Within r²SCAN, Ag2Ba in P6/mmm is found to have an absorption cross section per unit volume of a small sphere in water from 400 to 700 nm of 35 μm²/μm³ and an absorption cross section per unit volume of a small sphere in water from 700 to 1350 nm of 7.7 μm²/μm³.
Al4CaNi2Sc in Amm2 was studied in r²SCAN, where its absorption cross section per unit volume of a small sphere in water from 400 to 700 nm equals 17 μm²/μm³ and its absorption cross section per unit volume of a small sphere in water from 700 to 1350 nm equals 6.5 μm²/μm³.
Within r²SCAN, CaMg5 in Cmmm is found to have an absorption cross section per unit volume of a small sphere in water from 400 to 700 nm of 15 μm²/μm³ and an absorption cross section per unit volume of a small sphere in water from 700 to 1350 nm of 2.1 μm²/μm³.
Au5CuZn6 in Immm was studied in r²SCAN, where its absorption cross section per unit volume of a small sphere in water from 400 to 700 nm equals 18 μm²/μm³ and its absorption cross section per unit volume of a small sphere in water from 700 to 1350 nm equals 1.2 μm²/μm³.